Calculated properties

Calculations on Re2SSe2Te (P3m1) with PBE+D3(BJ) yield a volume of 19.6 Å^3/atom.